We ran RPBE on an O–H defect pair ($\mathrm{O_{Se}}$–$\mathrm{H_{i}}$) in 2H-tungsten diselenide (space group P6$_{3}$/mmc) (2H, expt. lattice, q = +1, defect point group C_3v) and found that its O–H bond length at the defect is 0.977 Å.
We ran RPBE on r2SCAN geometries on iridium in place of an tungsten atom in amorphous W$_{39}$Si$_{23}$N$_{38}$ (site-averaged) (remark: not checked against measurements; a learned potential made the glass; only 2 sites gave a value; sites were chosen for an easy hop of the host's atom) and found that its energy gained on bringing a W vacancy from far away to a neighbouring site is -0.09 eV and its ΔE$_{a}$ vs W self-diffusion, vacancy hop (barrier difference − binding) is 0.03 eV.